4H-silicon carbide (space group P63mc, no. 186), V(C)-O(C) associate, 4H polytype, charge +1, spin 1/2, on the hexagonal site of C and the quasi-cubic site of C, about Cs symmetry, nucleus: C with 4 Si at 1.87 to 1.90 Å, 1.87 Å from the atom with the most spin, mean of 2 alike by HSE06 hybrid DFT → ¹³C hyperfine A-tensor eigenvalue closest to zero 20.2 MHz, A(¹³C) principal value (second largest in magnitude) 20.4 MHz, principal ¹³C hyperfine coupling constant of largest magnitude 36.4 MHz, core polarisation term of the ¹³C isotropic HFCC -5.17 MHz